{"formula": "GaCu2Ti", "sg": "Fm-3m", "case": "keeping the TiCu2Al lattice", "xc": "HSE06", "computed band gap [eV]": 0.00}
{"formula": "4H-ZnS", "sg": "P63mc", "case": "+2.25% shear strain between [1-100] and [11-20]", "xc": "HSE06", "computed band gap [eV]": 3.37, "expt.": "unstrained ZnS (4H, P63mc): band gap 3.85 eV"}
{"formula": "MgCdSi2P4", "sg": "I-4", "case": "-1.2% biaxial strain in the (001) plane", "xc": "HSE06", "computed band gap [eV]": 2.23}
{"formula": "WO3", "sg": "Pbcm", "case": "-1.5% uniaxial strain along [100]", "xc": "HISS+SOC", "computed band gap [eV]": 3.24, "expt.": "unstrained WO3 (monoclinic, P21/c): band gap 2.8 eV"}